Simulation summary

1. Mg₁₉Si₁₂Sr₅ [P6̄2m]: r2SCAN electrons per atom (filled shells, Si 3p) 4.5, band centre from the Fermi level (filled shells, Si 3p) -2.16 eV
2. Br₆GeLi₂Zn [P1]: r²SCAN+rVV10 shifted to the HSE06 gap refractive index at long wavelengths 2.00, electronic permittivity 3.99, refractive index at 589 nm 2.07, birefringence at long wavelengths 0.047, birefringence at 589 nm 0.058, Abbe number 19
3. K₂Li₂PuS₄ [C2/m]: r2SCAN field gradient Vzz (K) -0.67 ×10²¹ V/m², field gradient's asymmetry (K) 0.23, quadrupole coupling size (K) 0.981 MHz, highest NQR line (K) 0.495 MHz, field gradient Vzz (Li) -0.034 ×10²¹ V/m², field gradient's asymmetry (Li) 0.64
4. Hf₂OZr₂ [P4/mmm]: r2SCAN interband ε2 (3 eV) 13, interband ε2 (5 eV) 8.0
5. LaYPd4Si4 [P4/mmm]: r2SCAN states at the Fermi level 0.46 per eV per atom
6. AgBa₂In₄Pd₃ [P4̄m2]: r2SCAN electrons per atom (filled shells, Ba 5p) 6.0, band centre from the Fermi level (filled shells, Ba 5p) -13.72 eV, electrons per atom (filled shells, Pd 4d) 9.4, band centre from the Fermi level (filled shells, Pd 4d) -2.87 eV, electrons per atom (filled shells, Ag 4d) 9.8, band centre from the Fermi level (filled shells, Ag 4d) -5.22 eV
7. Zr3Ni4Bi4 [I-42m]: r2SCAN electrons per atom (filled shells, Zr 4d) 3.1, band centre from the valence band top (filled shells, Zr 4d) -2.17 eV, electrons per atom (filled shells, Ni 3d) 8.9, band centre from the valence band top (filled shells, Ni 3d) -1.86 eV, electrons per atom (filled shells, Bi 6s) 1.7, band centre from the valence band top (filled shells, Bi 6s) -11.21 eV
8. Pt₅Si₂Sr [Immm]: r2SCAN resistivity times mean free path along worst axis 32.9 ×10⁻¹⁶ Ω m²
9. KCe2CuS5 [I4/mcm]: r2SCAN mean electron mass 17.00 m_e
10. InNi₃Sn₅ [P6/mmm]: r2SCAN width of hyperbolic range 0.00 eV, mean interband ε2 from 800 to 2500 nm 55
11. Ag₂In₄Y₅ [Pbam]: r2SCAN magnetisation 0.008 T, spin polarisation at Fermi level -2 %
12. Al₃Ba₂SnZn₄ [P4̄m2]: r2SCAN energy of formation -0.29 eV/atom